crystal	symmetry	case	lab value	theory	remark	calculated E_gap [eV]
half-Heusler TiNiSb	-	-	-	LDA	-	0.00
nitrogen(III) fluoride (NF₃)	#173	-	-	HSE06	-	9.13
Cd₂PCl	#122	-	-	HSE06	-	1.94
NaYAg₃Sc₃Se₈	#166	-	-	HSE06	-	2.06
osmium disilicide (OsSi₂)	#64	-	band gap 1.4 eV (β-FeSi2 type, orthorhombic, 300 K, indirect)	QSGW	-	1.45
Ga₃Al	#221	-	-	r2SCAN	-	0.00
Rb₂AuAs	#63	-	-	HSE06 with spin-orbit coupling	-	1.49
NbSe	R-3m	-	-	r2SCAN	-	0.12
Sc2Co	I4/mcm	-	-	r2SCAN	-	0.00
SrLaTiN₃	#129	-	-	r2SCAN	-	0.95
HfSi₂O₆	#15	-	-	G0W0 with spin-orbit coupling	-	8.96
RhTaO₄	#109	-	-	r2SCAN	-	1.33
CaPb₄Te₅	#12	-	-	r²SCAN+rVV10	-	1.40
Tl₂CuAuGe₂Te₆	#15	-	-	r2SCAN	-	0.36
ditellurium pentoxide (Te₂O₅)	#33	-	-	HSE06	-	3.24
sodium orthotantalate (Na₃TaO₄)	#13	-	-	HSE06	-	6.33
beryllium arsenide (Be₃As₂)	#2	-	-	r2SCAN	-	0.97
YAl₃O₆	#15	-	-	r2SCAN	-	5.25
BaNdMgTaO₆	#4	-	-	r2SCAN	4f levels left out	4.72
Bi₂MnTiO₆	#1	-	-	r²SCAN+U	-	1.69
Ba3Pb2Be4Ti4O17	C2	-	-	HSE06	-	3.58
Al₄Si₃O₁₂	#220	-	-	HSE06	-	5.74
Hf₄TiSn₃O₁₆	#3	-	-	HSE06	-	4.89
cadmium nitride (Cd₃N₂)	#206	spin-paired calculation	-	HSE06	-	0.00
Ba₇SrCaSi₁₂O₁₅(CN₂)₆N₈	#1	-	-	PBE0	-	5.73
HgAl₂GeAs₄	#121	-	-	r2SCAN	-	0.90
Cd₄AsP₃	#4	-	-	HSE06	-	1.01
Mn₅Fe₃Si₁₆	#123	-	-	r2SCAN	-	0.00
CaAuI	#164	-	-	optB86b-vdW	-	0.00
Sc₅Pt₂Au₃PbSn₂Bi₂	#44	-	-	HSE06	-	0.40
NOF3	Cc	-	-	HSE06	-	7.54
Ga3W2Mo2Se11	C2	-	-	an optimally tuned hybrid with spin-orbit coupling	-	1.51